At the LAK on r2SCAN geometries level, the monoclinic β polymorph of Ga2O3 (C2/m) with Ga-site Ta doping (site fraction 8.33%, dopant density 3.2×10²¹/cm³) (neutral dopant in a periodic supercell, site coordinated by 6 O, undoped r2SCAN lattice parameters, Cs site symmetry, without SOC) (remark: not checked against measurements; dopant states pin the Fermi level, so the carrier count is an estimate) shows a mean energy of the 2nd-lowest spin-majority Ta d-like level in the CB above the VB edge of 5.10 eV, a bottom of the second-lowest majority-spin Ta d level in the conduction band above the valence band edge of 4.72 eV, an E_top(second-lowest Ta d level, majority spin, in CB) − E_VBM of 5.48 eV, a filling of the second-lowest majority-channel Ta d resonance in the conduction band of 23 % and a share on Ta of the second-lowest majority-spin Ta d level in the conduction band of 70 %.